crystal; space group; case; method; remark; ω_max(Γ) [cm^-1]
Au2AgCuIn2; C2; -; DFT-r2SCAN; without LO-TO splitting; 211
TaGa; Cmcm; -; MACE-MPA-0 (machine-learned potential); without LO-TO splitting; 274
CaMn2P2; P-3m1; +1.5% uniaxial deformation along [0001], cell otherwise fixed; DFT-r2SCAN; without LO-TO splitting; 349
LaIrGa3; I4mm; constrained to the LaNiGa3 lattice; SOGGA; without LO-TO splitting; 271
SrCaPd2Zn; Imm2; -; DFT-HSE06; without LO-TO splitting; 178
Sc2TiAlO; P4/mmm; -; DFT-PBEsol; without LO-TO splitting; 571
CuMo5; Cmmm; -; EAM (force field); without LO-TO splitting; 279
Cd5SnS4Se2; P-3m1; -; DFT-PBEsol; without LO-TO splitting; 250
RuCu2Ti; F-43m; -; PET-OMat-S (machine-learned potential); without LO-TO splitting; 223
FeRh2In; P4/mmm; at 6 GPa; DFT-r2SCAN; without LO-TO splitting; 259
Si3CGe2; I-4m2; uniaxial strain ε = -1.2% along [110]; DFT-r2SCAN; without LO-TO splitting; 593
ScCu5; F-43m; -; HISS; without LO-TO splitting; 330
B4PAsSb2; R3m; +1% uniaxial strain along [11-20]; DFT-r2SCAN; without LO-TO splitting; 756
Sr2NbO4; I4/mmm; -; vdW-DF-cx; without LO-TO splitting; 652
TiPd7; Fm-3m; -; PET-OMat-S (machine-learned potential); without LO-TO splitting; 222
TiPt2S2Se4; P3m1; constrained to the HfPt2S2Se4 lattice; rVV10; without LO-TO splitting; 294